Within DFT (PBEsol), a random distribution of Al on the Mo sublattice of Mo (Im3̄m) (6.0 defects per 100 lattice sites) is found to have a typical Al–Al nearest-neighbor distance of 3.21 Å, a typical interatomic distance from aluminum to the closest molybdenum atom of 2.71 Å and a typical Mo–Mo nearest-neighbor distance of 2.67 Å.
Randomly located aluminum vacancy defects (V_Al) in ScAl (Pm3̄m) (12% of Al sites, equivalent to 6.1 per 100 total lattice sites) was studied in DFT (PBEsol), where its typical Al–Al nearest-neighbor distance equals 3.21 Å, its typical interatomic distance from aluminum to the closest scandium atom equals 2.86 Å and its typical Sc–Sc nearest-neighbor distance equals 3.18 Å.
Within DFT (PBEsol), anti-site disordering in ZrAl (Cmcm) (S_LRO = 0.75, versus 1 for the ordered crystal and 0 for random site occupancy) (remark: a cell changed shape, which a film might not allow) is found to have a typical Al–Al nearest-neighbor distance of 2.65 Å, a typical interatomic distance from aluminum to the closest zirconium atom of 2.86 Å and a typical Zr–Zr nearest-neighbor distance of 3.04 Å.
A random distribution of Al on the Ta sublattice of Ta (Im3̄m) (12.0 defects per 100 lattice sites) was studied in DFT (PBEsol), where its typical Al–Al nearest-neighbor distance equals 3.19 Å, its typical interatomic distance from aluminum to the closest tantalum atom equals 2.79 Å and its typical Ta–Ta nearest-neighbor distance equals 2.79 Å.
amorphous Rh₆₅Al₃₅ (a-Rh₆₅Al₃₅) (melted and then quenched) was studied in DFT (PBEsol) (remark: a learned potential made the glass), where its typical nearest-neighbour Al–Al separation equals 2.82 Å, its typical Al–Rh distance (closest Rh to each Al) equals 2.44 Å and its typical nearest-neighbour Rh–Rh separation equals 2.62 Å.
Within DFT (PBEsol), amorphous PdAl (a-PdAl) (melted and then quenched) (remark: a learned potential made the glass) is found to have a typical nearest-neighbour Al–Al separation of 2.74 Å, a typical Al–Pd distance (closest Pd to each Al) of 2.49 Å and a typical nearest-neighbour Pd–Pd separation of 2.78 Å.
Within DFT (PBEsol), a random distribution of Al on the Ta sublattice of TaN (P6̄m2) (24% of Ta sites, equivalent to 11.8 per 100 total lattice sites) is found to have a typical Al–Al nearest-neighbor distance of 2.87 Å, a typical interatomic distance from aluminum to the closest tantalum atom of 2.79 Å, a typical interatomic distance from aluminum to the closest nitrogen atom of 2.06 Å, a typical Ta–Ta nearest-neighbor distance of 2.84 Å, a typical interatomic distance from tantalum to the closest nitrogen atom of 2.18 Å and a typical N–N nearest-neighbor distance of 2.80 Å.
amorphous Ta₃₆Al₂₄N₄₀ (a-Ta₃₆Al₂₄N₄₀) (melted and then quenched) was studied in DFT (PBEsol) (remark: a learned potential made the glass), where its typical nearest-neighbour Al–Al separation equals 2.71 Å, its typical Al–Ta distance (closest Ta to each Al) equals 2.75 Å, its typical Al–N distance (closest N to each Al) equals 1.91 Å, its typical nearest-neighbour Ta–Ta separation equals 2.87 Å, its typical Ta–N distance (closest N to each Ta) equals 2.05 Å and its typical nearest-neighbour N–N separation equals 2.70 Å.
Anti-site disordering in HfAl (Cmcm) (S_LRO = 0.75, versus 1 for the ordered crystal and 0 for random site occupancy) was studied in DFT (PBEsol) (remark: a cell changed shape, which a film might not allow), where its typical Al–Al nearest-neighbor distance equals 2.65 Å, its typical interatomic distance from aluminum to the closest hafnium atom equals 2.84 Å and its typical Hf–Hf nearest-neighbor distance equals 3.00 Å.
Within DFT (PBEsol), randomly placed Cu atoms on Al sites in CuAl (C2/m) (6.0 per 100 lattice sites, or 12% of the Al sites) is found to have a typical Al–Al nearest-neighbor distance of 2.85 Å, a typical interatomic distance from aluminum to the closest copper atom of 2.44 Å and a typical Cu–Cu nearest-neighbor distance of 2.51 Å.
Within DFT (PBEsol), anti-site disordering in Cu₃Al (Pmmn) (S_LRO = 0.75, versus 1 for the ordered crystal and 0 for random site occupancy) is found to have a typical Al–Al nearest-neighbor distance of 2.70 Å, a typical interatomic distance from aluminum to the closest copper atom of 2.51 Å and a typical Cu–Cu nearest-neighbor distance of 2.54 Å.
A random distribution of Ir on the Al sublattice of IrAl (Pm3̄m) (12% of Al sites, equivalent to 6.1 per 100 total lattice sites) was studied in DFT (PBEsol) (remark: a cell changed shape, which a film might not allow), where its typical Al–Al nearest-neighbor distance equals 2.89 Å, its typical interatomic distance from aluminum to the closest iridium atom equals 2.54 Å and its typical Ir–Ir nearest-neighbor distance equals 2.73 Å.
Within DFT (PBEsol), a random distribution of Al on the Mo sublattice of Mo₂N (I4₁/amd) (18% of Mo sites, equivalent to 12.0 per 100 total lattice sites) (remark: the perfect host distorts too; even the perfect host changes shape in PBEsol, so it may not keep this structure) is found to have a typical Al–Al nearest-neighbor distance of 2.86 Å, a typical interatomic distance from aluminum to the closest nitrogen atom of 1.98 Å, a typical interatomic distance from aluminum to the closest molybdenum atom of 2.72 Å, a typical N–N nearest-neighbor distance of 2.77 Å, a typical interatomic distance from nitrogen to the closest molybdenum atom of 2.08 Å and a typical Mo–Mo nearest-neighbor distance of 2.71 Å.
amorphous RhAl (a-RhAl) (melted and then quenched) was studied in DFT (PBEsol) (remark: a learned potential made the glass), where its typical nearest-neighbour Al–Al separation equals 2.69 Å, its typical Al–Rh distance (closest Rh to each Al) equals 2.44 Å and its typical nearest-neighbour Rh–Rh separation equals 2.77 Å.
A random distribution of Pt on the Al sublattice of PtAl (P2₁3) (12% of Al sites, equivalent to 6.2 per 100 total lattice sites) was studied in DFT (PBEsol), where its typical Al–Al nearest-neighbor distance equals 2.97 Å, its typical interatomic distance from aluminum to the closest platinum atom equals 2.54 Å and its typical Pt–Pt nearest-neighbor distance equals 2.75 Å.
Anti-site disordering in NiAl (Pm3̄m) (S_LRO = 0.91, versus 1 for the ordered crystal and 0 for random site occupancy) was studied in DFT (PBEsol), where its typical Al–Al nearest-neighbor distance equals 2.78 Å, its typical interatomic distance from aluminum to the closest nickel atom equals 2.44 Å and its typical Ni–Ni nearest-neighbor distance equals 2.79 Å.
Within DFT (PBEsol), randomly placed Al atoms on Ru sites in Ru (P63/mmc) (6.2 per 100 lattice sites) is found to have a typical Al–Al nearest-neighbor distance of 3.57 Å, a typical interatomic distance from aluminum to the closest ruthenium atom of 2.63 Å and a typical Ru–Ru nearest-neighbor distance of 2.60 Å.
A random distribution of Al on the Mo sublattice of Mo₃Al (Pm3̄n) (4% of Mo sites, equivalent to 3.1 per 100 total lattice sites) was studied in DFT (PBEsol), where its typical Al–Al nearest-neighbor distance equals 4.23 Å, its typical interatomic distance from aluminum to the closest molybdenum atom equals 2.73 Å and its typical Mo–Mo nearest-neighbor distance equals 2.45 Å.